DFT results

## monoclinic LuNiF5 (No. 15)
r2SCAN results
volume: 13.8 Å³/atom

## orthorhombic Hf4ZrSnN8 (No. 38)
r2SCAN results
volume: 12.0 Å³/atom

## Gd4GeAsSe2 (P2/m)
PBEsol results
density: 7.929 g/cm³
mean distance to the nearest neighbour: 2.881 Å
lattice constant a: 7.108 Å
lattice constant b: 4.105 Å
lattice constant c: 7.114 Å
β of the conventional cell: 109.5 °

## cubic LiZrIrSi (No. 216)
r2SCAN-L results
volume: 14.9 Å³/atom